First-principles data

1. gallium(II) oxide (space group #92): DFT-r2SCAN c33 209.4 GPa, c44 44.98 GPa, Poisson's ratio ν_H in the Hill approximation 0.338
2. Rh₄Zn₃Bi intermetallic (space group #139): DFT-HSE06 average DOS within approximately ±0.2 eV of the Fermi level 0.144 states/eV per atom